Compound; System; Method; Remark; Theoretical intrinsic coercivity from the steepest slope of the polarization-reversal path, forward [MV/cm]; Theoretical intrinsic coercivity from the steepest slope of the polarization-reversal path, backward [MV/cm]
polar o-phase (Pca21) ZrO2 containing uncompensated O vacancies at a site concentration of 1.56%; film normal (001), +2% biaxial strain, Zr32O63 supercell, collective polarization reversal by polar-spacer layer role swap; r²SCAN+rVV10; "this method missed its lab check; the path passes a structure below both polar states; real films switch at far lower fields"; 25.0; 19.7
wurtzite Al0.67Sc0.33N with 4.17% Zn and 4.17% Hf on the cation sublattice; zero external stress, single Al28Sc16Hf2Zn2N48 SQS cell, concerted ferroelectric switching via layered hexagonal geometry; r²SCAN+rVV10; "this method missed its lab check; real films switch at far lower fields"; 9.4; 8.6
polar orthorhombic (Pca21) Hf0.5Zr0.5O2 with Be on 3.12% of the cation sites and compensating vacancies on 1.56% of the O sites; (001) film at +2% biaxial strain, one quasi-random Zr16Hf15BeO63 cell, uniform polarization reversal with oxygen crossing the cation planes, through Pbcm; GGA-PBEsol; "the same calculation in r2SCAN+rVV10 missed its lab check; real films switch at far lower fields"; 14.7; 14.4
Pca2₁ Hf0.5Zr0.5O2 with 6.25% Ca on cation sites, compensated by vacancies on 3.12% of O sites; (001) film, +2% biaxial strain, Hf15Zr15Ca2O62 SQS cell, homogeneous polarization switching via Pbcm with O crossing the cation planes; r²SCAN+rVV10; "this method missed its lab check; real films switch at far lower fields"; 17.4; 17.3
polar orthorhombic (Pca21) ZrO2 with La on 3.12% of the cation sites and H on 1.56% of the anion sites; zero external stress, one special quasi-random Zr31LaO63H cell, domain-wall-free switching with interchange of the spacer and polar layers; r²SCAN+rVV10; "this method missed its lab check; real films switch at far lower fields"; 9.9; 9.1
polar orthorhombic (Pca21) ZrO2 with N on 3.12% of the anion sites and compensating vacancies on 1.56% of the O sites; (111) film at -2% biaxial strain, Zr32O61N2 cell, uniform polarization reversal with the polar and spacer layers swapping roles; LDA; "the same calculation in r2SCAN+rVV10 missed its lab check; real films switch at far lower fields"; 12.9; 7.6
Pca2₁ Hf0.5Zr0.5O2 with 3.12% Sr on cation sites, compensated by vacancies on 1.56% of O sites; (111) film, -2% biaxial strain, Zr16Hf15SrO63 SQS cell, homogeneous polarization switching via the tetragonal phase; r²SCAN; "the same calculation in r2SCAN+rVV10 missed its lab check; the tetragonal structure is distorted; real films switch at far lower fields"; 18.6; 8.7
Y/Mo co-substituted Pca2₁ HfO2 (Y on 6.25% of cation sites, Mo on 3.12% of cation sites); stress-free, single Hf29Y2MoO64 special quasirandom structure, collective polarization reversal through the nonpolar tetragonal intermediate; r²SCAN; "the same calculation in r2SCAN+rVV10 missed its lab check; real films switch at far lower fields"; 15.9; 12.4
wurtzite ZnO with 16.7% Li and 16.7% Ga on the cation sublattice; zero external stress, single Zn32Li8Ga8O48 SQS cell, concerted ferroelectric switching via layered hexagonal geometry; r²SCAN; "the same calculation in r2SCAN+rVV10 missed its lab check; real films switch at far lower fields"; 14.8; 15.2
polar orthorhombic (Pca21) ZrO2 with Y on 3.12% of the cation sites and H on 1.56% of the anion sites; 0 GPa, one Zr31YO63H quasirandom supercell, spatially uniform +P to −P switching, cross-plane oxygen motion through Pbcm; LDA; "the same calculation in r2SCAN+rVV10 missed its lab check; real films switch at far lower fields"; 14.1; 14.2
Sc/V co-substituted Pca2₁ HfO2 (Sc on 9.38% of cation sites, V on 9.38% of cation sites); 0 GPa, one Hf26Sc3V3O64 quasirandom supercell, spatially uniform +P to −P switching, cross-plane oxygen motion through Pbcm; GGA-PBEsol; "the same calculation in r2SCAN+rVV10 missed its lab check; real films switch at far lower fields"; 14.9; 12.9
wz-AlN with Zr and compensating vacancies on 6.25% and 2.08% of the cation lattice sites, respectively; (0001) film, +1% biaxial strain, Al44Zr3N48 SQS cell, homogeneous polarization switching via the h-BN-like structure; GGA-PBEsol; "the same calculation in r2SCAN+rVV10 missed its lab check; real films switch at far lower fields"; 23.4; 23.4
Pca2₁ HfO2 with 6.25% Tb on cation sites, compensated by vacancies on 1.56% of O sites; stress-free, single Hf30Tb2O63 special quasirandom structure, collective polarization reversal through the nonpolar tetragonal intermediate; r²SCAN; "the same calculation in r2SCAN+rVV10 missed its lab check; the tetragonal structure is distorted; real films switch at far lower fields"; 15.6; 11.8
ZrO2 in the polar orthorhombic (Pca2₁) phase with anion-site C (1.56%) and compensating vacancies on 1.56% of the O sites; crossing pathway (O through the cation planes, via Pbcm), uniform ferroelectric switching in a Zr32CO62 supercell at zero stress; r²SCAN; "the same calculation in r2SCAN+rVV10 missed its lab check; real films switch at far lower fields"; 15.8; 15.8
Pca2₁ Hf0.5Zr0.5O2 with 6.25% Tb on cation sites, compensated by vacancies on 1.56% of O sites; 0 GPa, one Hf15Zr15Tb2O63 quasirandom supercell, spatially uniform +P to −P switching, cross-plane oxygen motion through Pbcm; GGA-PBEsol; "the same calculation in r2SCAN+rVV10 missed its lab check; real films switch at far lower fields"; 17.5; 16.5
polar orthorhombic (Pca21) HfO2 with N on 3.12% of the anion sites and compensating vacancies on 1.56% of the O sites; (001) film at -2% biaxial strain, Hf32O61N2 cell, uniform polarization reversal with oxygen crossing the cation planes, through Pbcm; GGA-PBEsol; "the same calculation in r2SCAN+rVV10 missed its lab check; real films switch at far lower fields"; 22.2; 20.7